Computed values

GaAl2P3 (I-4m2), +1.2% uniaxial strain along [001] | SOGGA | energy relative to the unstrained structure: 0.758 meV/atom | applied uniaxial stress (σ > 0 for tension): 1.050 GPa
SrMgInZn (R3m, #160) | MACE-MPA-0 (machine-learned potential) | ΔH_f: -0.22 eV atom⁻¹
ScMnFe4 (F-43m) | r2SCAN+rVV10 | mean atomic volume: 13.8 Å^3/atom
HgScAu2Si2 (P-6m2), +3% biaxial strain in the (0001) plane | DFT-HSE06 (remark: without LO-TO splitting) | highest-frequency Γ mode without LO–TO splitting: 300 cm^-1
Ga3AsN2 (Cmc21, #36) | DFT-HSE06 | lattice constant a: 10.38 Å | lattice parameter b: 5.942 Å | lattice parameter c: 5.596 Å | D_calc: 6.010 g cm⁻³ | mean nearest-neighbour (NN) spacing: 2.050 Å
Ga3Al2N4P (Cm, #8), +2% biaxial strain in the (010) plane | DFT-r2SCAN | energy relative to the unstrained structure: 11.19 meV/atom | average in-plane stress (tensile positive): 7.061 GPa
B3 aluminum arsenide | rMGGAC | computed lowest direct bandgap: 3.683 eV [observed: smallest direct gap 2.9 eV (300 K)]
Al3InS4Se2 (Cm, #8) | DFT-HSE06 | mean atomic volume: 26.3 Å^3/atom
GaPd2Cu (Fm-3m, #225) | DFT-HSE06 | mean atomic volume: 13.8 Å^3/atom
CaSrNF (R3m, #160) | DFT-r2SCAN | electron band mass: 0.38 m_e
AlB2N2P (I-4m2, #119), at 20 GPa | PET-OMat-S (machine-learned potential) | mean κ_lat (T = 300 K): 142.9 W/m-K | lattice thermal conductivity κ_⊥ (normal to c) at 300 K: 154.0 W/m-K | c-axis component of the lattice thermal conductivity tensor at 300 K: 120.7 W/m-K | directionally averaged lattice thermal conductivity at 300 K without isotope scattering: 147.7 W/m-K
MnPtSe4 (P-1, #2) | r2SCAN+rVV10 | bulk elastic modulus: 42 GPa
SrPb2O2I2 (C2/m, #12), +3% biaxial strain in the (001) plane | rVV10 | mean atomic volume: 29.8 Å^3/atom
AgAlSiS4 (I-4), +1% biaxial strain in the (001) plane | N12 | energy relative to the unstrained structure: 0.348 meV/atom | average in-plane stress (tensile positive): 0.397 GPa
VZn2Ga (P4/mmm, #123) | PET-OMat-S (machine-learned potential) | ΔH_f: -0.13 eV atom⁻¹
TaPt (P4/nmm, #129), +3% biaxial strain in the (100) plane, other dimensions held | DFT-HSE06 | computed E_gap: 0.00 eV [observed: unstrained TaPt (phase not stated): band gap 0 eV (a metal, no gap)]
TiWCoCu (Pmmm, #47), +1% uniaxial strain along [001] | DFT-HSE06 (remark: without LO-TO splitting) | highest-frequency Γ mode without LO–TO splitting: 344 cm^-1
ThTeF2 (Pmmn, #59), -0.8% uniaxial strain along [001] | PET-OMat-S (machine-learned potential) | energy relative to the unstrained structure: 0.249 meV/atom | applied uniaxial stress (σ > 0 for tension): -0.532 GPa
Cs3RbCu2P2 (Pm, #6) | DFT (LDA) | electron band mass: 0.35 m_e
HgGa2S2Se2 (C2, #5), at 3 GPa | GW (G0W0 from r2SCAN) | computed E_gap: 2.49 eV
In2PdNi (P4/mmm, #123) | PET-OMat-S (machine-learned potential) (remark: without LO-TO splitting) | highest-frequency Γ mode without LO–TO splitting: 179 cm^-1
FrRhF6 (R-3) | DFT-r2SCAN | D_calc: 4.981 g cm⁻³ | mean nearest-neighbour (NN) spacing: 2.033 Å
Ag2AuTeSe3Br (Cm, #8) | HISS (remark: doubtful: it includes the strain energy of another functional's geometry) | formation energy referenced to the R3m phases of Ag3TeSe3Br and Au3TeSe3Br: -1.783 meV/atom
BaPdHgIn (R3m, #160) | DFT-HSE06 | average DOS within approximately ±0.2 eV of the Fermi level: 0.477 states/eV per atom | ⟨v_F⟩: 5.684 10⁵ m/s
Hf2N2O (I4/mmm, #139) | MS1 | computed lowest direct bandgap: 2.510 eV
YFBr2 (P63/mmc, #194) | r2SCAN+D3(BJ) | computed lowest direct bandgap: 4.270 eV
TiIrGeSi (Cmmm) | r2SCAN+SOC | average DOS within approximately ±0.2 eV of the Fermi level: 0.656 states/eV per atom
NbRh2Zn (P4/mmm, #123) | DFT-PBEsol | bulk elastic modulus: 216 GPa
V10InGa (C2/m, #12) | DFT-r2SCAN (remark: without LO-TO splitting) | highest-frequency Γ mode without LO–TO splitting: 334 cm^-1
LaCu2In3 (P6/mmm, #191) | DFT-r2SCAN | wavenumber of the lowest-lying optical phonon at the Brillouin zone centre (negative if imaginary): 36.99 cm^-1
InAl3As4 (R3m, #160) | PET-MAD-S 1.6+D3(BJ) (machine-learned potential) | mean κ_lat (T = 300 K): 26.24 W/m-K | lattice thermal conductivity κ_⊥ (normal to c) at 300 K: 33.30 W/m-K | c-axis component of the lattice thermal conductivity tensor at 300 K: 12.12 W/m-K | directionally averaged lattice thermal conductivity at 300 K without isotope scattering: 26.26 W/m-K
HfZrRh6 (P4/mmm) | HISS+SOC | computed E_gap: 0.00 eV